DFT results

| Formula | Space group | System | Theory | Remark | Result | measured |
|---|---|---|---|---|---|---|
| LiAuH₂S₂ | Pm | at 3 GPa | PBEsol | - | hole mass (harmonic mean over directions) 0.287 m_e | - |
| KTlBa2Br6 | R3 | - | PBEsol | doubtful: two programs disagree under PBEsol | hole mass (harmonic mean over directions) 8.287 m_e | - |
| Y₂Ga₄AlBN₈ | Amm2 | - | r2SCAN | - | hole mass (harmonic mean over directions) 1.090 m_e; median energy of the optical transitions 6.841 eV | - |
| Fr3HF2 | P-3m1 | - | r²SCAN+SOC | doubtful | hole mass (harmonic mean over directions) 8.181 m_e | - |
| Na3Ag3As2 | R-3m | - | r2SCAN | - | hole mass (harmonic mean over directions) 0.291 m_e; median energy of the optical transitions 2.592 eV | - |
| Li2MnSiSe4 | I-42m | +2.25% biaxial strain in the (001) plane | PBEsol+SOC | doubtful | hole mass (harmonic mean over directions) 0.645 m_e | - |
| C₆H₄Br₂O₂Te | Pc | - | MS0 | - | hole mass (harmonic mean over directions) 1.875 m_e | - |
| C₁₀H₁₄O₄Pt | P1̄ | at 6 GPa | r²SCAN+rVV10 | doubtful | hole mass (harmonic mean over directions) 1.383 m_e | - |
| Sc2GeS4 | C2/m | - | HLE16 | - | hole mass (harmonic mean over directions) 0.775 m_e | - |
| AgCuZnSiSe₄ | I4̄ | - | PBEsol | doubtful: the gap is so narrow that the bands may be inverted | hole mass (harmonic mean over directions) 0.139 m_e | - |
| CsLi2Cl3 | P-4m2 | - | LDA | - | hole mass (harmonic mean over directions) 1.545 m_e; shear modulus (Hill average) 11.85 GPa; Young's modulus (Hill average) 31.19 GPa; elastic constant C11 45.79 GPa; elastic constant C12 16.31 GPa | - |
| CaHfN₂ | P4/nmm | - | vdW-DF-cx | - | hole mass (harmonic mean over directions) 0.564 m_e | - |
| KLaI₄ | P4/mmm | - | WC | - | hole mass (harmonic mean over directions) 0.674 m_e | - |
| CsNa2AsO4 | I-42m | - | PBEsol | doubtful | hole mass (harmonic mean over directions) 1.824 m_e | - |
| BaLa2MgS5 | I4/mcm | +2% uniaxial strain along [110] | PBEsol | - | hole mass (harmonic mean over directions) 0.692 m_e; energy relative to the unstrained cell 2.469 meV/atom; uniaxial stress, positive in tension 1.681 GPa | - |
| MgC₂ | P4₂/mnm | (110) in-plane biaxial strain of +1.5% | vdW-DF-C09 | - | hole mass (harmonic mean over directions) 1.481 m_e | - |
| beta-O | R-3m | -1% biaxial strain in the (0001) plane | r²SCAN+D3(BJ) | doubtful | hole mass (harmonic mean over directions) 4.568 m_e | - |
| scheelite SrWO₄ | I4₁/a | uniaxial [110] strain of -3% | r2SCAN | - | hole mass (harmonic mean over directions) 2.313 m_e; energy relative to the unstrained cell 5.006 meV/atom; uniaxial stress, positive in tension -3.506 GPa | - |
| ordered CdTe₀.₇₅Se₀.₂₅ | P4̄3m | - | r2SCAN | - | hole mass (harmonic mean over directions) 0.206 m_e | - |
| C₆H₁₈Si₂Te | C2/c | - | r²SCAN+D3(BJ) | - | hole mass (harmonic mean over directions) 3.227 m_e | - |
| Fr₄CdP₂ | R3̄m | - | r2SCAN | - | hole mass (harmonic mean over directions) 1.098 m_e; shear modulus (Hill average) 5.53 GPa; Young's modulus (Hill average) 14.57 GPa; elastic constant C11 21.98 GPa; elastic constant C12 9.51 GPa | - |
| tetragonal CHN | I4mm | at 1 GPa | rev-vdW-DF2 | doubtful | hole mass (harmonic mean over directions) 2.410 m_e | - |
| K₂CuC₂O₆ | Fdd2 | at 9 GPa | r2SCAN | doubtful: the result may have an error that comes from the set-up or the analysis | hole mass (harmonic mean over directions) 4.562 m_e | - |
| GeBiSbSe4 | - | sheet | r2SCAN | doubtful | hole mass (harmonic mean over directions) 0.534 m_e | - |
| Si | C2/m | (010) in-plane biaxial strain of +3.6% | GFN1-xTB (tight binding) | - | hole mass (harmonic mean over directions) 0.427 m_e; energy relative to the unstrained cell 25.22 meV/atom; mean in-plane stress, positive in tension 4.538 GPa | unstrained Si (phase not stated): hole mass 0.16 m_e (smallest effective mass) |
| LaOBr | P4/nmm | cell parameters taken from YOBr | vdW-DF-cx | doubtful: it relaxed to a cell whose proportions differ from the given one's by over 8% | hole mass (harmonic mean over directions) 0.697 m_e | - |
| BaSrRhH₅ | Imm2 | uniaxial [100] strain of -2.4% | vdW-DF-cx | - | hole mass (harmonic mean over directions) 1.458 m_e; energy relative to the unstrained cell 1.372 meV/atom; uniaxial stress, positive in tension -1.287 GPa | - |
| Ir₂SbAsS₂ | P2₁ | +6.75% shear, axes [100] and [010] | r2SCAN | - | hole mass (harmonic mean over directions) 0.461 m_e; energy relative to the unstrained cell 22.25 meV/atom; shear stress 5.955 GPa | - |
| orthorhombic Bi₂Se₃ | Pnma | +1.5% biaxial strain parallel to (001), zero out-of-plane strain | PBEsol | doubtful | hole mass (harmonic mean over directions) 0.333 m_e | unstrained Bi2Se3 (R-3m): hole mass 0.125 m_e |
| MgTa₂O₆ | P4₂/mnm | (001) in-plane biaxial strain of -4.5% | TPSS | - | hole mass (harmonic mean over directions) 1.752 m_e; energy relative to the unstrained cell 52.12 meV/atom; mean in-plane stress, positive in tension -16.27 GPa | - |
| B₂PAs | I4̄2d | uniaxial [001] strain of -0.8% | r2SCAN | - | hole mass (harmonic mean over directions) 0.253 m_e; energy relative to the unstrained cell 0.788 meV/atom; uniaxial stress, positive in tension -2.393 GPa | - |
| KSrP | P4/nmm | - | r2SCAN | - | hole mass (harmonic mean over directions) 0.982 m_e; median energy of the optical transitions 3.962 eV | - |